ZnCu5Au4 (C2/m) was studied in PET-OMAD-S (machine-learned potential), where its lowest zone-center optical phonon frequency (negative if imaginary) equals 55.71 cm^-1.
Within GGA-PBEsol, KGeO6I (P312) is found to have a lowest zone-center optical phonon frequency (negative if imaginary) of 103.4 cm^-1.
GaIn7Se5S3 (Pm) was studied in SevenNet-0+D3(BJ) (machine-learned potential), where its lowest zone-center optical phonon frequency (negative if imaginary) equals 30.14 cm^-1.
Cd6Se5Te (P31m) was studied in bond-order (force field), where its lowest zone-center optical phonon frequency (negative if imaginary) equals 40.08 cm^-1.